DFT results

* Nb4TaP5 in #187: PET-OMat-S (machine-learned potential) second-order elastic constant C44 178.4 GPa
* B2 AgMg in #221: PBEsol second-order elastic constant C44 55.96 GPa; vs measured: C44 = 51.7 GPa (beta', single crystal, 77 K)